DFT results

When the (110) Cu2HgSiTeS3 surface (Cm) (terminated by half a plane of Hg over Te, from the bulk band edges) is calculated with HSE06, the EA is 3.80 eV. Measurements on SiO2 (amorphous) find an electron affinity of 0.9 eV (298 K). When the (11-2) surface plane of SiO2 (silica) (C2/c) (terminated by O over O, from the bulk band edges) is calculated with HSE06, the EA is 2.03 eV. When the (11-20) AuInO2 surface (R-3m) (terminated by AuInO2 over AuInO2, from the bulk band edges) is calculated with HSE06, the EA is 3.98 eV. When the (10-1) surface of K2(H6TeO6)(SeO4) (C2/c) (ending in K over H, from the bulk band edges) is calculated with HSE06, the EA is 1.65 eV. We ran HSE06 on the (100) FeC6H2O4N2·2H2O surface (P-1) (terminated by H (out of H2O) over HO (out of H2O) and O, from the bulk band edges) and found that its EA is 3.78 eV. We ran r²SCAN+rVV10 on the (310) Mg2CdTeSe2 surface (Cmc21) (terminated by MgCdTeSe over MgSe, from the bulk band edges) and found that its EA is 3.82 eV. We ran HSE06 on the (010) surface of BaTi2O5 (C2/m) (ending in BaTi2O5 over BaTi2O5, from the bulk band edges) and found that its EA is 2.68 eV. When the (10-11) surface plane of As2Se3 (arsenic triselenide) (P-3m1) (terminated by As over 3 Se, from the bulk band edges) is calculated with r²SCAN+rVV10, the EA is 4.40 eV. When the (110) Cu2Al2Te3Se surface (C2) (terminated by Te over Al, from the bulk band edges) is calculated with r²SCAN+rVV10, the EA is 3.76 eV. We ran r²SCAN on the (010) surface of KAuO2 (Pmmm) (ending in half a plane of K over AuO2, from the bulk band edges) and found that its EA is 1.42 eV. When the (10-10) Mn2TiO6 surface (P-31m) (terminated by half a plane of MnO2 over half a plane of MnO2 and TiO2, from the bulk band edges) is calculated with r²SCAN+U, the EA is 5.53 eV. When the (010) SrCa3Te4 surface (Cmmm) (terminated by SrCaTe2 over Ca2Te2, from the bulk band edges) is calculated with r²SCAN+rVV10, the EA is 2.64 eV. We ran HSE06 on the (100) MgTiIrAl surface (F-43m) (terminated by half a plane of TiAl over MgIr, from the bulk band edges) and found that its EA is 1.90 eV. When the (10-4) Sb4(P2Se6)3 surface (P21/c) (terminated by Se over Se and Se, from the bulk band edges) is calculated with r²SCAN+rVV10, the EA is 4.26 eV. When the (110) spinel Lu2CdS4 surface (terminated by half a plane of Lu over S, from the bulk band edges) is calculated with r²SCAN, the EA is 3.95 eV. When the (101) Ga4Sb3As surface (I-42m) (terminated by half a plane of Sb over Ga, from the bulk band edges) is calculated with r²SCAN+rVV10, the EA is 4.18 eV. When the (100) Cs3LaBr6 surface (C2/c) (terminated by 1.5 Cs (out of 2 Cs) over 2 Br, from the bulk band edges) is calculated with HSE06, the EA is 0.56 eV. When the (20-1) surface of Bi3InSn2Se8 (C2/m) (ending in half a plane of Bi over Sn, from the bulk band edges) is calculated with HSE06, the EA is 4.13 eV. We ran HSE06 on the (10-12) BiTiSbO6 surface (P-31c) (terminated by 2 O over 2 O and TiSb, from the bulk band edges) and found that its EA is 4.18 eV. When the (10-11) surface of skutterudite Co2Ge3S3 (R-3) (ending in Ge2S2 over GeS2, from the bulk band edges) is calculated with HSE06, the EA is 3.90 eV. When the (001) LiSrBS3 surface (Pnma) (terminated by 3 S over SrB, from the bulk band edges) is calculated with r²SCAN, the EA is 3.35 eV. When the (001) surface of CuIn2PS2 (I-4m2) (ending in half a plane of Cu over S, from the bulk band edges) is calculated with HSE06, the EA is 4.67 eV. We ran HSE06 on the (010) CsTaB2O6 surface (Pmn21) (terminated by O over Cs and Ta, from the bulk band edges) and found that its EA is 1.67 eV. When the (100) surface of ZnBeTe2 (Pmn21) (ending in ZnBeTe2 over ZnBeTe2, from the bulk band edges) is calculated with HSE06, the EA is 2.92 eV.